[r2SCAN+rVV10] K2AgP [Cmcm, orthorhombic]: ρ = 3.29 g/cm³, formation energy ΔE_cp relative to the most competing phases = -45 meV per atom, cohesive energy (E_coh) = 2.58 eV/atom
[r2SCAN meta-GGA] RbSeO2F [P3_1, trigonal]: ρ = 3.95 g/cm³, formation energy ΔE_cp relative to the most competing phases = -38 meV per atom, cohesive energy (E_coh) = 3.63 eV/atom
[DFT (PBEsol)] β-B2O3 [Cmc21]: ρ = 3.09 g/cm³ [measured: density 3.11 g/cm³ (B2O3-II)]
[r2SCAN+U+rVV10] Rb2MnCrBr6 [I4/m, tetragonal]: ρ = 4.22 g/cm³, formation energy ΔE_cp relative to the most competing phases = 18 meV per atom
[r2SCAN meta-GGA] LuPdZn [P-62m, hexagonal]: ρ = 10.35 g/cm³, formation energy ΔE_cp relative to the most competing phases = 15 meV per atom, cohesive energy (E_coh) = 4.05 eV/atom, density of states at the Fermi level = 0.68 per eV per atom
[rev-vdW-DF2] MgIn2Te4 (magnesium indium telluride) [I-42m, tetragonal]: ρ = 5.12 g/cm³, formation energy ΔE_cp relative to the most competing phases = -12 meV per atom [measured: density 5.39 g/cm³ (β-Cu2HgI4 type)]
[r2SCAN meta-GGA] LiAlSn [P6_3mc, hexagonal]: ρ = 3.95 g/cm³, cohesive energy (E_coh) = 3.03 eV/atom, density of states at the Fermi level = 0.022 per eV per atom
[r2SCAN+rVV10] MgAl4Sb5 [I-4]: ρ = 4.11 g/cm³, formation energy ΔE_cp relative to the most competing phases = 79 meV per atom, cohesive energy (E_coh) = 3.26 eV/atom, density of states at the Fermi level = 0.42 per eV per atom